H interstitial in amorphous InGaZnO4 (cooling rate 3 K/ps), defect charge -1, H bridging Ga and In at 1.63 and 2.13 Å respectively, H to nearest O 2.55 Å by DFT-r2SCAN (remark: a learned potential made the glass; this method's wavenumbers just missed their lab check) => highest harmonic wavenumber of H 1672 cm-1, Bader charge of H -0.45 e